gas-phase reaction Ga(CH₃)₂Cl + HCl → Ga(CH₃)Cl₂ + CH₄ / transition-state theory with Eckart tunneling on ωB97M-V//ωB97X-D3(BJ) (remark: this method missed its lab check on rates) / log₁₀ reaction probability per collision (100 °C, high-pressure limit): -9.7 / log₁₀ reaction probability per collision (200 °C, high-pressure limit): -8.5 / log₁₀ reaction probability per collision (300 °C, high-pressure limit): -7.6 / log₁₀ reaction probability per collision (400 °C, high-pressure limit): -7.0
gas-phase addition MoO₂(acac)2 + NH₃ -> Mo(NH₂O)(acac)2(OH), where acac is acetylacetonate, acac: acetylacetonate / transition-state theory with Eckart tunneling on ωB97M-V//ωB97X-D3(BJ) (remark: not checked against measurements; needs a change of spin, so may be far slower; may be far slower at low pressure; a path in another spin may be far faster) / base-10 logarithm of the probability of reaction per collision on the triplet surface at 100 °C in the high-pressure limit: -43.2 / base-10 logarithm of the probability of reaction per collision on the triplet surface at 200 °C in the high-pressure limit: -35.0 / base-10 logarithm of the probability of reaction per collision on the triplet surface at 300 °C in the high-pressure limit: -29.6 / base-10 logarithm of the probability of reaction per collision on the triplet surface at 400 °C in the high-pressure limit: -25.8
gas-phase protolysis Rh(C2H4)2(acac) + HBr → Rh(C2H4)2Br + Hacac, Hacac: acetylacetone (enol), acac: acetylacetonate / transition-state theory with Eckart tunneling on ωB97M-V//ωB97X-D3(BJ) (remark: this method missed its lab check on rates) / log₁₀ reaction probability per collision (100 °C, high-pressure limit): -5.9 / log₁₀ reaction probability per collision (200 °C, high-pressure limit): -5.5 / log₁₀ reaction probability per collision (300 °C, high-pressure limit): -5.2 / log₁₀ reaction probability per collision (400 °C, high-pressure limit): -5.0
the gas-phase silylation IrCl3 + SiHCl3 → Ir(SiCl3)Cl2 + HCl / transition-state theory with Eckart tunneling on ωB97M-V//ωB97X-D3(BJ) (remark: not checked against measurements; overstated, as the saddle lies below the reactants; strong spin-orbit coupling is left out) / log₁₀ reaction probability per collision (100 °C, high-pressure limit): -0.3 / log₁₀ reaction probability per collision (200 °C, high-pressure limit): -1.2 / log₁₀ reaction probability per collision (300 °C, high-pressure limit): -1.9 / log₁₀ reaction probability per collision (400 °C, high-pressure limit): -2.4